Computed values

compound & symmetry & case & method & remark & result \\
\hline
Cu_4 cluster on the clean ZrN(100) surface & - & lowest-energy 3D or upright configuration & r2SCAN+rVV10 & the program warned about an electronic state & min. d(Cu–Cu), intracluster 2.21 angstrom; shortest bond length to surface N 1.86 angstrom; net Bader charge of the cluster -1.06 e; net Hirshfeld spin moment of the cluster 0.0 μ_B; adhesion energy relative to the free cluster frozen in its supported geometry (positive = bound) 5.56 eV \\
diamond cubic silicon & Fd3̄m & Cᵢ-Sn(Si) pair, charge 0, Cs symmetry, local vibrational mode: the 2nd highest of 3 & HSE06 at r2SCAN's lattice & - & harmonic mode frequency ω (64-site supercell, Brillouin zone sampled at one point) 913 cm^-1 \\
Gd-doped wurtzite GaN with Gd on 16.7% of cation sites & - & (0001) film, +1% biaxial strain, Ga₄₀Gd₈N₄₈ SQS cell, homogeneous polarization switching via the h-BN-like structure & r2SCAN+rVV10 & - & Ps along c (ΔP/2) 116.4 μC/cm²; average displacement of the anions with respect to the cations 1.201 angstrom; mean effective charge of an anion over its switching displacement -3.02 e \\
gaseous Al(EtCp)Me2⁻ & - & doublet, rearranged, anion of: (ethylcyclopentadienyl)dimethylaluminium & ωB97X-D3(BJ) & the ion is at best metastable & ZPE 5.714 eV \\
AlN (aluminum nitride) & P6₃mc & ordered alloy with Sn on 1 of 8 Al sites, wurtzite-type, uncharged Al₇SnN₈ cell in space group P3m1, [0001] tensile loading with all other stresses relaxed to zero & HSE06 on r2SCAN geometries & on a coarse k-mesh that may miss the band edges & bandgap between the highest occupied and lowest unoccupied states at the maximum of the r2SCAN stress–strain curve (zero if the guest species contributes free carriers) 0.00 eV \\
NH₂/NH-terminated a-Si₃N₄ (4.3 NH₂ nm⁻², 4.3 NH nm⁻²) & - & In atom (in C2H6In; bonded to 2 C, and to 2 N of the surface) of reacted InMe3 (split into C2H6In (on N) and CH3 (on Si)), coverage 0.86 × 10¹⁴ cm⁻² & PBEsol ΔSCF on r2SCAN+rVV10 geometries & its lab check passed, but had no case like this; one small patch, and a learned potential made the glass; the surface is metastable, as it has a lower form; its calibration, in a metal, may not carry over; other products may be lower & In 3d5/2 binding energy (referenced to the vacuum level of the adsorbate-free surface, calibrated to one measured line) 448.97 eV \\
gaseous TiO(OH) & - & name: hydroxooxotitanium & r2SCAN-D4//ωB97X-D3(BJ) & not checked against measurements; a ground state's spin is unsure & adiabatic electron affinity EA_ad 1.22 eV \\
Mg/Ta co-substituted wurtzite AlN with cation-site fractions of 33.3% Mg and 16.7% Ta & - & zero pressure, one Al₂₄Mg₁₆Ta₈N₄₈ SQS & HSE06 & the same calculation in r2SCAN+rVV10 missed its lab check & high-frequency dielectric constant perpendicular to the c axis 4.72; optical dielectric constant along the c-axis 5.08 \\